Calculated properties

* cobalt disilicide (space group Fm-3m), fluorite structure, (110)[001] shear, other stress components relaxed: DFT (r2SCAN) (remark: the structure may change to another form before the highest stress; past the first instability in r2SCAN) stored elastic energy under 14.9% shear deformation 70.4 meV per atom, stored elastic energy under 15.8% shear deformation 76.7 meV per atom, stored elastic energy under 16.6% shear deformation 83.1 meV per atom, stored elastic energy under 17.5% shear deformation 89.9 meV per atom, stored elastic energy under 21% shear deformation 123.2 meV per atom, stored elastic energy under 24.5% shear deformation 165.9 meV per atom
* hafnium mononitride (space group Fm-3m), shear plane (111), shear direction [11-2], remaining stresses zero: DFT (r2SCAN) (remark: past the first instability in r2SCAN) stored elastic energy under 49% shear deformation 1084.0 meV per atom
* tungsten (space group Im-3m), ordered alloy formed by replacing 1 out of every 16 W atoms with Pt, charge-neutral W15Pt cell with Pm-3m symmetry, uniaxial tensile loading along [100], all other stress components relaxed to zero: DFT (r2SCAN) energy relative to the unstrained structure at 1% tensile strain 1.7 meV per atom, energy relative to the unstrained structure at 2.5% tensile strain 10.4 meV per atom, energy relative to the unstrained structure at 5% tensile strain 38.6 meV per atom, energy relative to the unstrained structure at 7.5% tensile strain 79.2 meV per atom, energy relative to the unstrained structure at 10% tensile strain 127.8 meV per atom, energy relative to the unstrained structure at 12.5% tensile strain 179.5 meV per atom
* cobalt (space group P6_3/mmc), stretched along [2-1-10], otherwise unconstrained: DFT-PBEsol energy relative to the unstrained structure at 1% tensile strain 1.0 meV per atom, energy relative to the unstrained structure at 2.5% tensile strain 5.8 meV per atom, energy relative to the unstrained structure at 5% tensile strain 20.2 meV per atom, energy relative to the unstrained structure at 6.2% tensile strain 29.5 meV per atom, energy relative to the unstrained structure at 7.5% tensile strain 39.5 meV per atom, energy relative to the unstrained structure at 8.1% tensile strain 44.4 meV per atom
* iron monoaluminide (space group Pm-3m), stretched along [111], otherwise unconstrained: DFT (r2SCAN) (remark: a lower, probably false magnetic state was set aside; run without spin, though a magnetic state lies lower at the highest stress) energy relative to the unstrained structure at 15% tensile strain 194.5 meV per atom
* ruthenium metal (space group P6_3/mmc), ordered alloy formed by replacing 1 out of every 16 Ru atoms with Zr, neutral Ru15Zr supercell, space group P-6m2, uniaxial tension along [0001], all other stress components relaxed: DFT (r2SCAN) (remark: run without spin, though a magnetic state lies lower at the highest stress) energy relative to the unstrained structure at 11.2% tensile strain 199.9 meV per atom, energy relative to the unstrained structure at 12.5% tensile strain 234.4 meV per atom, energy relative to the unstrained structure at 15% tensile strain 300.7 meV per atom
* zirconium mononitride (space group Fm-3m), triaxial tension, σ_1 = σ_2 = σ_3: DFT (r2SCAN) (remark: past the first instability in r2SCAN) energy change ΔE from the unstrained state at 20% average linear strain 1946.5 meV per atom
* cadmium telluride (space group F-43m), under [110] uniaxial compressive stress: DFT (r2SCAN) elastic strain energy per atom under a compressive strain of 0.8% 0.3 meV per atom, elastic strain energy per atom under a compressive strain of 2% 1.8 meV per atom, elastic strain energy per atom under a compressive strain of 4% 7.4 meV per atom, elastic strain energy per atom under a compressive strain of 6% 17.3 meV per atom, elastic strain energy per atom under a compressive strain of 8% 31.7 meV per atom, elastic strain energy per atom under a compressive strain of 10% 51.2 meV per atom
* Mo (space group Im-3m), ordered alloy with Cd on 1 of 16 Mo sites, neutral Mo15Cd cell of symmetry Pm-3m, in tension along [100], other stresses relaxed: DFT (r2SCAN) energy relative to the unstrained structure at 1% tensile strain 1.6 meV per atom, energy relative to the unstrained structure at 2.5% tensile strain 9.5 meV per atom, energy relative to the unstrained structure at 5% tensile strain 35.8 meV per atom, energy relative to the unstrained structure at 7.5% tensile strain 75.2 meV per atom, energy relative to the unstrained structure at 10% tensile strain 124.0 meV per atom, energy relative to the unstrained structure at 11.2% tensile strain 150.4 meV per atom
* gold (space group Fm-3m), stretched along [111], otherwise unconstrained: DFT (r2SCAN) (remark: past the first instability in r2SCAN) energy relative to the unstrained structure at 5% tensile strain 9.3 meV per atom
* titania (space group P4_2/mnm), rutile-type structure, shear on (110) along [001], other stresses relaxed: DFT (r2SCAN) (remark: past the first instability in r2SCAN) stored elastic energy under 24.5% shear deformation 227.9 meV per atom, stored elastic energy under 26.2% shear deformation 255.3 meV per atom, stored elastic energy under 28% shear deformation 281.7 meV per atom
* niobium metal (space group Im-3m), shear plane (110), shear direction [001], remaining stresses zero: DFT (r2SCAN) stored elastic energy under 1.4% shear deformation 0.1 meV per atom, stored elastic energy under 2.4% shear deformation 0.3 meV per atom
* chromium disilicide (space group P6_222), C40, [1-100](11-21) shear, all other σ_ij = 0: DFT (r2SCAN) stored elastic energy under 1.4% shear deformation 1.3 meV per atom, stored elastic energy under 3.5% shear deformation 8.3 meV per atom, stored elastic energy under 7% shear deformation 32.4 meV per atom, stored elastic energy under 10.5% shear deformation 70.9 meV per atom, stored elastic energy under 14% shear deformation 121.0 meV per atom, stored elastic energy under 17.5% shear deformation 179.3 meV per atom
* scandium trialuminide (space group Pm-3m), L1_2 structure, equibiaxial tension in the (111) plane with equal in-plane strains, free along the normal: DFT (r2SCAN) strain energy at 0.8% biaxial strain 1.5 meV per atom, strain energy at 2% biaxial strain 9.2 meV per atom, strain energy at 4% biaxial strain 34.0 meV per atom, strain energy at 6% biaxial strain 70.6 meV per atom, strain energy at 8% biaxial strain 116.9 meV per atom, strain energy at 10% biaxial strain 170.3 meV per atom
* Ni3Si (space group Pm-3m), L12 structure, in tension along [110], other stresses relaxed: DFT (r2SCAN) (remark: past the first instability in r2SCAN) energy relative to the unstrained structure at 5% tensile strain 21.2 meV per atom, energy relative to the unstrained structure at 7.5% tensile strain 42.1 meV per atom, energy relative to the unstrained structure at 8.1% tensile strain 47.7 meV per atom, energy relative to the unstrained structure at 8.8% tensile strain 53.6 meV per atom, energy relative to the unstrained structure at 9.3% tensile strain 58.7 meV per atom, energy relative to the unstrained structure at 10% tensile strain 65.5 meV per atom
* BeSe (space group F-43m), in tension along [100], other stresses relaxed: DFT (r2SCAN) (remark: past the first instability in r2SCAN) energy relative to the unstrained structure at 30% tensile strain 486.5 meV per atom, energy relative to the unstrained structure at 32.5% tensile strain 563.2 meV per atom, energy relative to the unstrained structure at 35% tensile strain 643.5 meV per atom, energy relative to the unstrained structure at 37.5% tensile strain 727.0 meV per atom, energy relative to the unstrained structure at 40% tensile strain 813.3 meV per atom, energy relative to the unstrained structure at 42.5% tensile strain 901.8 meV per atom
* tungsten carbide (space group P-6m2), WC-type, equibiaxial tensile strain in the (11-20) plane, relaxed along the plane normal: DFT (r2SCAN) strain energy at 0.8% biaxial strain 3.8 meV per atom, strain energy at 2% biaxial strain 23.4 meV per atom, strain energy at 4% biaxial strain 90.3 meV per atom, strain energy at 6% biaxial strain 194.6 meV per atom, strain energy at 8% biaxial strain 330.5 meV per atom, strain energy at 10% biaxial strain 491.5 meV per atom
* germanium (space group Fd-3m), ordered alloy formed by replacing 1 out of every 16 Ge atoms with B, F-43m Ge15B cell, zero net charge, (111)[11-2] shear deformation with all other strains free to relax: DFT (r2SCAN) stored elastic energy under 21% shear deformation 108.3 meV per atom, stored elastic energy under 24.5% shear deformation 141.0 meV per atom, stored elastic energy under 26% shear deformation 155.8 meV per atom, stored elastic energy under 28% shear deformation 174.5 meV per atom, stored elastic energy under 31.5% shear deformation 207.8 meV per atom, stored elastic energy under 35% shear deformation 240.7 meV per atom
* platinum dialuminide (space group Fm-3m), fluorite structure, (111)[1-10] shear, other stress components relaxed: DFT (r2SCAN) (remark: past the first instability in r2SCAN) stored elastic energy under 10.5% shear deformation 20.7 meV per atom, stored elastic energy under 11.4% shear deformation 23.6 meV per atom, stored elastic energy under 12.2% shear deformation 26.7 meV per atom, stored elastic energy under 14% shear deformation 32.4 meV per atom
* rhodium silicide (space group P2_13), B20 structure, loaded in tension along [100] under uniaxial stress: DFT (r2SCAN) energy relative to the unstrained structure at 6.2% tensile strain 25.3 meV per atom, energy relative to the unstrained structure at 7.5% tensile strain 32.1 meV per atom
* CaO (space group Fm-3m), in tension along [111], other stresses relaxed: DFT (r2SCAN) energy relative to the unstrained structure at 15% tensile strain 191.1 meV per atom, energy relative to the unstrained structure at 17.5% tensile strain 258.5 meV per atom
* nickel (space group Fm-3m), shear plane (110), shear direction [001], remaining stresses zero: DFT-PBEsol (remark: past the first instability in PBEsol) stored elastic energy under 32.4% shear deformation 394.9 meV per atom, stored elastic energy under 33.2% shear deformation 406.5 meV per atom, stored elastic energy under 35% shear deformation 420.6 meV per atom
* gallium(III) nitride (space group F-43m), stretched along [100], otherwise unconstrained: DFT (r2SCAN) energy relative to the unstrained structure at 30% tensile strain 665.7 meV per atom, energy relative to the unstrained structure at 32.5% tensile strain 775.2 meV per atom
* InP (space group P63mc), wurtzite structure, in tension along [2-1-10], other stresses relaxed: DFT (r2SCAN) energy relative to the unstrained structure at 28.1% tensile strain 319.7 meV per atom